First-principles data

Calculations on HfSnSe4 [P-3m1] (1 + 1 superlattice) with r2SCAN+D3(BJ) yield a crystallographic density Dx of 6.575 g/cm3, an avg. NN distance rNN of 2.688 Å, a lattice parameter a of 3.788 Å, a unit cell dimension c of 12.46 Å, a mean separation ⟨d⟩ between tin and its 6 closest neighbors of 2.701 Å and a mean separation ⟨d⟩ between hafnium and its 6 closest neighbors of 2.676 Å.
Calculations on La₂AuZnSi₂ [P6̄m2] with r2SCAN meta-GGA yield a crystallographic density Dx of 7.123 g/cm3, an avg. NN distance rNN of 2.739 Å, a lattice parameter a of 4.278 Å, a unit cell dimension c of 8.771 Å and a mean bond length between the Au site and its 3 nearest neighbours of 2.470 Å.
With HSE06 hybrid DFT, we obtain for Ag₂ScInS₄ [I4̄] a crystallographic density Dx of 4.242 g/cm3, an avg. NN distance rNN of 2.487 Å, a lattice parameter a of 5.863 Å, a unit cell dimension c of 11.47 Å, a mean separation ⟨d⟩ between indium and its 4 closest neighbors of 2.469 Å and a mean separation ⟨d⟩ between scandium and its 4 closest neighbors of 2.452 Å.
With DFT (PBEsol), we obtain for Ga₂InB₂P₅ [Cm] a crystallographic density Dx of 4.188 g/cm3, an avg. NN distance rNN of 2.129 Å, a lattice parameter a of 19.23 Å, a b-axis lattice constant of 3.592 Å, a unit cell dimension c of 5.133 Å and a β (conventional cell) of 105.5 °.
Calculations on ordered Hf₀.₂₅Zr₀.₇₅VSn [Amm2] with r2SCAN meta-GGA yield a crystallographic density Dx of 8.034 g/cm3, an avg. NN distance rNN of 2.790 Å, a lattice parameter a of 5.564 Å, a b-axis lattice constant of 5.564 Å, a unit cell dimension c of 15.10 Å and a mean separation ⟨d⟩ between hafnium and its 5 closest neighbors of 2.885 Å.
Calculations on SrAgSn3 [I4mm] with r2SCAN meta-GGA yield a crystallographic density Dx of 6.510 g/cm3, an avg. NN distance rNN of 2.940 Å, a lattice parameter a of 4.979 Å, a unit cell dimension c of 11.35 Å and an average first-shell bond length around the Sn site of 2.921 Å.
With DFT (PBEsol), we obtain for lead hafnium oxide (PbHfO₃) [Cm] a crystallographic density Dx of 10.23 g/cm3, an avg. NN distance rNN of 2.110 Å, a lattice parameter a of 8.269 Å, a b-axis lattice constant of 8.192 Å, a unit cell dimension c of 4.157 Å and a β (conventional cell) of 90.57 °.
Calculations on InZn [I4₁/amd] with r2SCAN meta-GGA yield a crystallographic density Dx of 7.413 g/cm3, an avg. NN distance rNN of 2.963 Å, a lattice parameter a of 4.191 Å, a unit cell dimension c of 9.194 Å and a mean bond length between the Zn site and its 12 nearest neighbours of 3.061 Å.
Calculations on Ta3NbNi2 [Fmm2] with r2SCAN meta-GGA yield a crystallographic density Dx of 13.46 g/cm3, an avg. NN distance rNN of 2.559 Å, a lattice parameter a of 4.846 Å, a b-axis lattice constant of 8.795 Å, a unit cell dimension c of 8.720 Å and a mean separation ⟨d⟩ between tantalum and its 15 closest neighbors of 2.984 Å.
Calculations on Ca₃PdAs₄ [Immm] with r2SCAN meta-GGA yield a crystallographic density Dx of 4.514 g/cm3, an avg. NN distance rNN of 2.675 Å, a lattice parameter a of 4.463 Å, a b-axis lattice constant of 5.749 Å, a unit cell dimension c of 15.09 Å and an average first-shell bond length around the Ca site of 3.056 Å.
Calculations on AuNi [Pm-3m] with r2SCAN meta-GGA yield a crystallographic density Dx of 15.27 g/cm3, an avg. NN distance rNN of 2.623 Å, a lattice parameter a of 3.029 Å and a mean bond length between the Ni site and its 8 nearest neighbours of 2.623 Å.
Calculations on Rh₂Cu₃ [I4/mmm] with r2SCAN meta-GGA yield a crystallographic density Dx of 10.47 g/cm3, an avg. NN distance rNN of 2.570 Å, a lattice parameter a of 2.647 Å, a unit cell dimension c of 17.94 Å and a mean bond length between the Cu site and its 12 nearest neighbours of 2.601 Å.